Simulation summary

- Ga dangling bond with As, As, O back bonds plus an extra Br, near the interface of Al2O3 and cation-terminated In0.5Ga0.5As(001), 0.4 Å inside In0.5Ga0.5As from interface 1, the cation-terminated top In0.5Ga0.5As (001) surface capped by Al2O3: hybrid DFT (HSE06) (remark: one site in one model; shallow levels aren't counted; a lower structure may be missing) stable charge state q for EF anywhere in the In0.5Ga0.5As band gap 0.00 e